First-principles data

| Compound | Symmetry | Method | Remark | Result |
|---|---|---|---|---|
| CoNiCu3 | I4mm | PET-OMat-S (machine-learned potential) | - | isotropic shear modulus μ (Hill approximation) 65.37 GPa; Young's modulus (Voigt–Reuss–Hill average) 172.8 GPa; elastic constant C11 277.0 GPa; elastic constant C12 74.50 GPa; elastic constant C13 135.6 GPa; elastic constant C33 207.0 GPa |
| Rb2LiIrH6 | P-3m1 | PBEsol | - | isotropic shear modulus μ (Hill approximation) 10.04 GPa; Young's modulus (Voigt–Reuss–Hill average) 25.09 GPa; elastic constant C11 36.65 GPa; elastic constant C12 12.01 GPa; elastic constant C13 -2.53 GPa |
| Sr2IrCuO6 | I4/m | SevenNet-0 (machine-learned potential) | not the ground state; doubtful: it relaxed to a cell whose proportions differ from the given one's by over 8% | isotropic shear modulus μ (Hill approximation) 37.50 GPa; Young's modulus (Voigt–Reuss–Hill average) 100.3 GPa; elastic constant C11 167.2 GPa; elastic constant C12 78.00 GPa; elastic constant C13 80.32 GPa; elastic constant C33 122.8 GPa |
| SrPtO3 | Cmcm | PBEsol | - | isotropic shear modulus μ (Hill approximation) 73.17 GPa; Young's modulus (Voigt–Reuss–Hill average) 190.5 GPa; Poisson's ratio ν_H in the Hill approximation 0.302; longitudinal sound speed in the polycrystalline material 5.368 km/s; transverse elastic wave velocity in the polycrystal 2.859 km/s |
| Cd4MgS3TeSe | Cm | SevenNet-0 (machine-learned potential) | - | isotropic shear modulus μ (Hill approximation) 13.68 GPa; Young's modulus (Voigt–Reuss–Hill average) 37.27 GPa; maximum phonon frequency at Γ (simulation cell) 316.3 1/cm; formation energy referenced to the Cm phases of Cd4MgS3Te2 and Cd4MgS3Se2 5.217 meV/atom; Poisson's ratio ν_H in the Hill approximation 0.363; longitudinal sound speed in the polycrystalline material 3.722 km/s |
| geikielite (MgTiO3) | R-3 | PBEsol | - | isotropic shear modulus μ (Hill approximation) 88.94 GPa; Young's modulus (Voigt–Reuss–Hill average) 227.8 GPa; elastic constant C11 329.4 GPa; elastic constant C12 143.6 GPa; elastic constant C13 91.01 GPa; elastic constant C33 267.4 GPa |
| Hf2GeN | P6_3/mmc | PET-MAD-S 1.6 (machine-learned potential) | - | isotropic shear modulus μ (Hill approximation) 108.9 GPa; Young's modulus (Voigt–Reuss–Hill average) 272.5 GPa; elastic constant C11 289.3 GPa; elastic constant C12 132.7 GPa; elastic constant C13 116.1 GPa; elastic constant C33 332.7 GPa |
| Cs4RhO4 | I4/m | PBEsol | not the ground state | isotropic shear modulus μ (Hill approximation) 7.60 GPa; Young's modulus (Voigt–Reuss–Hill average) 20.58 GPa; elastic constant C11 37.41 GPa; elastic constant C12 14.55 GPa; elastic constant C13 16.12 GPa; elastic constant C33 44.26 GPa |
| FrCsH2O2 | Cm | HSE06 | - | isotropic shear modulus μ (Hill approximation) 5.96 GPa; Young's modulus (Voigt–Reuss–Hill average) 15.06 GPa; formation energy referenced to the Cmc21 phases of FrHO and CsHO 1.359 meV/atom; Poisson's ratio ν_H in the Hill approximation 0.263; longitudinal sound speed in the polycrystalline material 1.861 km/s; transverse elastic wave velocity in the polycrystal 1.055 km/s |
| Fe3Pd2 | P4/mmm | PET-OMat-S (machine-learned potential) | - | isotropic shear modulus μ (Hill approximation) 61.39 GPa; Young's modulus (Voigt–Reuss–Hill average) 162.6 GPa; elastic constant C11 246.0 GPa; elastic constant C12 69.06 GPa; elastic constant C13 136.2 GPa; elastic constant C33 222.2 GPa |
| LaInSe2 | R-3m | PET-OMAD-S (machine-learned potential) | - | isotropic shear modulus μ (Hill approximation) 11.97 GPa; Young's modulus (Voigt–Reuss–Hill average) 33.06 GPa; Poisson's ratio ν_H in the Hill approximation 0.381; longitudinal sound speed in the polycrystalline material 3.306 km/s; transverse elastic wave velocity in the polycrystal 1.450 km/s; elastic Debye temperature θ_D 156.8 K |
| VTiSi4 | F222 | SevenNet-l3i5 (machine-learned potential) | - | isotropic shear modulus μ (Hill approximation) 67.07 GPa; Young's modulus (Voigt–Reuss–Hill average) 174.7 GPa; Poisson's ratio ν_H in the Hill approximation 0.302; longitudinal sound speed in the polycrystalline material 7.338 km/s; transverse elastic wave velocity in the polycrystal 3.905 km/s; elastic Debye temperature θ_D 548.5 K |
| Fe12PdPt3 | Im-3m | EAM (force field) | - | isotropic shear modulus μ (Hill approximation) 39.95 GPa; Young's modulus (Voigt–Reuss–Hill average) 110.2 GPa; maximum phonon frequency at Γ (simulation cell) 260.2 1/cm; formation energy referenced to the Pm-3m phases of Fe3Pt and Fe3Pd 7.760 meV/atom; Poisson's ratio ν_H in the Hill approximation 0.379 |
| YPt3P | I4mm | PET-OMAD-S (machine-learned potential) | - | isotropic shear modulus μ (Hill approximation) 58.02 GPa; Young's modulus (Voigt–Reuss–Hill average) 157.0 GPa; elastic constant C11 231.4 GPa; elastic constant C12 149.2 GPa; elastic constant C13 139.8 GPa; elastic constant C33 289.8 GPa |
| CoAg4Cu3 | P3m1 | EAM (force field) | - | isotropic shear modulus μ (Hill approximation) 35.54 GPa; Young's modulus (Voigt–Reuss–Hill average) 96.99 GPa; elastic constant C11 172.2 GPa; elastic constant C12 106.2 GPa; elastic constant C13 82.38 GPa; elastic constant C33 187.1 GPa |
| HgGa2S2Se2 | C2 | PET-OMat-S (machine-learned potential) | - | isotropic shear modulus μ (Hill approximation) 20.01 GPa; Young's modulus (Voigt–Reuss–Hill average) 50.13 GPa; Poisson's ratio ν_H in the Hill approximation 0.253 |
| Co2Pt2Ni3 | R-3m | EAM (force field) | - | isotropic shear modulus μ (Hill approximation) 59.35 GPa; Young's modulus (Voigt–Reuss–Hill average) 160.7 GPa; elastic constant C11 281.6 GPa; elastic constant C12 147.8 GPa; elastic constant C13 125.1 GPa; elastic constant C33 286.6 GPa |
| GaB5P6 | P3m1 | MACE-MPA-0 (machine-learned potential) | - | isotropic shear modulus μ (Hill approximation) 74.59 GPa; Young's modulus (Voigt–Reuss–Hill average) 188.4 GPa; elastic constant C11 220.9 GPa; elastic constant C12 76.43 GPa; elastic constant C13 72.39 GPa; elastic constant C33 322.3 GPa |
| PdGe3P2 | P1 | PET-MAD-S 1.6 (machine-learned potential) | - | isotropic shear modulus μ (Hill approximation) 50.95 GPa; Young's modulus (Voigt–Reuss–Hill average) 128.6 GPa; maximum phonon frequency at Γ (simulation cell) 375.8 1/cm; Poisson's ratio ν_H in the Hill approximation 0.262; longitudinal sound speed in the polycrystalline material 5.264 km/s; transverse elastic wave velocity in the polycrystal 2.989 km/s |
| Rb2CaZn2Se4 | C2/m | r²SCAN | - | isotropic shear modulus μ (Hill approximation) 17.33 GPa; Young's modulus (Voigt–Reuss–Hill average) 43.15 GPa; Poisson's ratio ν_H in the Hill approximation 0.245; longitudinal sound speed in the polycrystalline material 3.451 km/s; transverse elastic wave velocity in the polycrystal 2.006 km/s; elastic Debye temperature θ_D 217.8 K |
| HfAlC2 | P4/mmm | PET-OMat-S (machine-learned potential) | - | isotropic shear modulus μ (Hill approximation) 120.8 GPa; Young's modulus (Voigt–Reuss–Hill average) 301.4 GPa; elastic constant C11 398.6 GPa; elastic constant C12 96.49 GPa; elastic constant C13 113.5 GPa; elastic constant C33 350.7 GPa |
| Cs2GeBrCl4I | I4mm | PET-OMat-S (machine-learned potential) | - | isotropic shear modulus μ (Hill approximation) 4.23 GPa; Young's modulus (Voigt–Reuss–Hill average) 10.78 GPa; elastic constant C11 17.44 GPa; elastic constant C12 4.47 GPa; elastic constant C13 5.26 GPa; elastic constant C33 9.64 GPa |
| Ga2AsBi | I-42d | vdW-DF3-opt2 | - | isotropic shear modulus μ (Hill approximation) 28.08 GPa; Young's modulus (Voigt–Reuss–Hill average) 70.84 GPa; elastic constant C11 76.54 GPa; elastic constant C12 35.85 GPa; elastic constant C13 36.37 GPa |
| MnFeCo20Ni2 | Amm2 | PET-OMat-S (machine-learned potential) | - | isotropic shear modulus μ (Hill approximation) 92.11 GPa; Young's modulus (Voigt–Reuss–Hill average) 215.1 GPa; maximum phonon frequency at Γ (simulation cell) 281.9 1/cm; formation energy referenced to the Pmm2 phases of FeCo10Ni and MnCo10Ni 4.355 meV/atom; Poisson's ratio ν_H in the Hill approximation 0.167; longitudinal sound speed in the polycrystalline material 5.066 km/s |
| Cs2Pb2I3Br3 | Pmc2_1 | PET-MAD-S 1.6 (machine-learned potential) | - | isotropic shear modulus μ (Hill approximation) 5.54 GPa; Young's modulus (Voigt–Reuss–Hill average) 14.63 GPa; maximum phonon frequency at Γ (simulation cell) 139.2 1/cm; formation energy referenced to the Pnma phases of CsPbBr3 and CsPbI3 10.43 meV/atom; Poisson's ratio ν_H in the Hill approximation 0.321; longitudinal sound speed in the polycrystalline material 2.035 km/s |
| MgSc2Ni | P4/mmm | PET-OMat-S (machine-learned potential) | - | isotropic shear modulus μ (Hill approximation) 31.76 GPa; Young's modulus (Voigt–Reuss–Hill average) 81.35 GPa; elastic constant C11 125.0 GPa; elastic constant C12 40.96 GPa; elastic constant C13 49.11 GPa; elastic constant C33 61.56 GPa |
| MnFe2Ni4Ga | Amm2 | PET-OMat-S (machine-learned potential) | - | isotropic shear modulus μ (Hill approximation) 77.02 GPa; Young's modulus (Voigt–Reuss–Hill average) 183.0 GPa; maximum phonon frequency at Γ (simulation cell) 284.0 1/cm; Poisson's ratio ν_H in the Hill approximation 0.188; longitudinal sound speed in the polycrystalline material 4.831 km/s; transverse elastic wave velocity in the polycrystal 2.995 km/s |
| SnGe3STe3 | Pm | SevenNet-l3i5 (machine-learned potential) | - | isotropic shear modulus μ (Hill approximation) 11.67 GPa; Young's modulus (Voigt–Reuss–Hill average) 30.82 GPa; Poisson's ratio ν_H in the Hill approximation 0.320; longitudinal sound speed in the polycrystalline material 2.838 km/s; transverse elastic wave velocity in the polycrystal 1.461 km/s; elastic Debye temperature θ_D 159.4 K |
| CuCd2AlS4 | I-4 | HSE06 | doubtful: the differences between the cells may be largely numerical noise or rounding | isotropic shear modulus μ (Hill approximation) 25.34 GPa; Young's modulus (Voigt–Reuss–Hill average) 69.09 GPa; elastic constant C11 118.2 GPa; elastic constant C12 86.88 GPa; elastic constant C13 71.75 GPa; elastic constant C33 85.57 GPa |
| Ru3Ge | P6_3/mmc | PET-OMAD-S (machine-learned potential) | - | isotropic shear modulus μ (Hill approximation) 81.88 GPa; Young's modulus (Voigt–Reuss–Hill average) 223.5 GPa; elastic constant C11 378.7 GPa; elastic constant C12 219.9 GPa; elastic constant C13 214.7 GPa; elastic constant C33 426.3 GPa |
| Hg2Zn3SeTe4 | R3m | PET-MAD-S 1.6 (machine-learned potential) | - | isotropic shear modulus μ (Hill approximation) 18.69 GPa; Young's modulus (Voigt–Reuss–Hill average) 49.24 GPa; elastic constant C11 73.36 GPa; elastic constant C12 30.80 GPa; elastic constant C13 27.99 GPa; elastic constant C33 84.76 GPa |
| CsCa2O6I | R3 | PBEsol | - | isotropic shear modulus μ (Hill approximation) 28.63 GPa; Young's modulus (Voigt–Reuss–Hill average) 75.81 GPa; elastic constant C11 119.2 GPa; elastic constant C12 52.28 GPa; elastic constant C13 47.56 GPa; elastic constant C33 113.5 GPa |